Simulation summary

* O vacancy with 2 N in place of 2 O beside it near the interface of amorphous HfO2 on amorphous In3GaZn2O8, a-HfO2 side of interface 1, d = 0.1 Å: r2SCAN (remark: one site in one model; the glass itself may hold the carrier; the defect moves or rebonds away from this site; an unsure charge correction; the same calculation in HSE06 missed its lab check) ε(+4/+3) − E_VBM, a-In3GaZn2O8 0.45 eV
* substitutional magnesium (Mg_In) near the interface in an amorphous Al2O3-on-In3GaZn2O8 stack, both layers amorphous, a-In3GaZn2O8 side of interface 1, d = 2.4 Å: HSE06 (remark: one site in one model; a metastable level; the glass itself may hold the carrier; includes a wider rearrangement of the stack; this method missed its lab check) ε(+1/0) − E_VBM, a-In3GaZn2O8 1.94 eV